DFT results

According to r2SCAN+rVV10, trigonal CuSn2Bi3 (P-3) has a calculated density of 8.31 g/cm³, a ΔE vs. competing phases of 57 meV atom⁻¹, a cohesive energy (E_coh) of 3.07 eV atom⁻¹ and an electronic DOS g(E_F) of 0.20 per eV per atom.
According to r2SCAN+U, FeMoF6 (R-3) has a site magnetic moment (max.) of 4.07 μB, a saturation magnetisation μ_0M_s of 0.22 T and a magnetic energy difference ΔE = E_other − E_FM (lowest-energy other order) of -87 meV per magnetic atom.
According to r²SCAN, monoclinic NiCr2S4(2 0 -1) surface (C2/m) has an ionization energy of 5.59 eV.
At the r²SCAN level, triclinic YAg3PdO4 (P1) shows a formation enthalpy of -1.21 eV atom⁻¹.
According to r²SCAN, Cr6Co3NiSi2C2 (Pmm2) has a B_0 of 159 GPa.
According to an optimally tuned hybrid, calcium metaborate(II) has a calculated bandgap energy of 9.77 eV.
At the r2SCAN+rVV10 level, monoclinic CuTaWO7 (P21/c) shows a total magnetic moment per atom of 0.00 Bohr magnetons per atom.
According to r²SCAN, Li3Fe4As3P (P4mm) has a site magnetic moment (max.) of 2.68 μB, a saturation magnetisation μ_0M_s of 0.00 T, an abs((N_↑ − N_↓)/(N_↑ + N_↓)) at E_F of 0.00 % and a magnetic energy difference ΔE = E_other − E_FM (lowest-energy other order) of -176 meV per magnetic atom.